First-principles data

## K3Ta3O6(BO3)2 (space group P-62m)
r2SCAN meta-GGA results
electron effective mass in the ab plane: 0.90 mₑ
me* along c: 0.40 mₑ

## tetragonal Sn2PtRuNb2 (space group #122)
r2SCAN meta-GGA results
electron effective mass in the ab plane: 0.29 mₑ
me* along c: 0.27 mₑ

## monoclinic C12H20CoN6O8S2 (space group #12)
r²SCAN+rVV10 results
electron effective mass at 6° from the c axis: 2.7 mₑ
effective mass of electrons along the crystallographic b axis: 6.2 mₑ
electron mass in a direction 6° away from the perpendicular to the b–c plane: 11 mₑ

## monoclinic GaKRb2Br4 (space group #10)
r²SCAN+rVV10 results
effective mass of electrons along the crystallographic b axis: 0.38 mₑ
electron effective mass along a direction 14° from [101]: 0.72 mₑ
electron effective mass along a direction 14° from [10−1]: 2.5 mₑ

## tetragonal Ca2Ba2Sb2S (space group #139)
r²SCAN+rVV10 results
electron effective mass in the ab plane: 0.20 mₑ
me* along c: 1.3 mₑ

## monoclinic TaSrNaS4 (space group #11)
r²SCAN+rVV10 results
effective mass of electrons along the crystallographic b axis: 0.66 mₑ
electron effective mass at 15° from the c axis: 0.94 mₑ
electron mass in a direction 15° away from the perpendicular to the b–c plane: 3.9 mₑ

## K2LiCoF6 (space group Immm)
r²SCAN+U results
electron m* (∥ a): 6.5 mₑ

## monoclinic PaK2S3 (space group #12)
r²SCAN+rVV10 results
electron effective mass along a direction 12° from [101]: 4.8 mₑ
electron effective mass along a direction 14° from [10−1]: 7.5 mₑ
effective mass of electrons along the crystallographic b axis: 12 mₑ

## zabuyelite (lithium carbonate) (space group #15)
r2SCAN meta-GGA results
effective mass of electrons along the crystallographic b axis: 1.2 mₑ
me* at 7° from the ab-plane normal: 1.6 mₑ
electron mass 7° off the a-axis: 6.8 mₑ

## C21H17N (space group P-1)
r²SCAN+rVV10 results
effective mass of electrons along the crystallographic b axis: 2.9 mₑ
me* at 7° from the ab-plane normal: 48 mₑ

## monoclinic MoGaCa2O6 (space group #14)
r²SCAN+U results
effective mass of electrons along the crystallographic b axis: 1.3 mₑ
electron mass in a direction 4° away from the perpendicular to the b–c plane: 6.1 mₑ
electron effective mass at 4° from the c axis: 12 mₑ

## Pb2MgO5 (space group Cmcm)
r2SCAN meta-GGA results
me* along c: 0.20 mₑ
electron m* (∥ a): 0.24 mₑ
effective mass of electrons along the crystallographic b axis: 0.24 mₑ

## orthorhombic ZrBi2O5 (space group #62)
r2SCAN meta-GGA results
effective mass of electrons along the crystallographic b axis: 0.31 mₑ
electron m* (∥ a): 0.42 mₑ
me* along c: 0.91 mₑ

## monoclinic MnCuP2S6 (space group #5)
r²SCAN+rVV10 results
electron m* (∥ a): 1.1 mₑ
effective mass of electrons along the crystallographic b axis: 1.2 mₑ
electron effective mass perpendicular to the ab plane: 7.7 mₑ

## monoclinic C2H7N (space group #14)
r²SCAN+rVV10 results
electron effective mass along a direction 4° from [10−1]: 1.3 mₑ
effective mass of electrons along the crystallographic b axis: 3.3 mₑ
electron effective mass along a direction 16° from [101]: 5.1 mₑ

## AgTeOF3 (space group P42/n)
r2SCAN meta-GGA results
electron effective mass in the ab plane: 4.8 mₑ
me* along c: 2.7 mₑ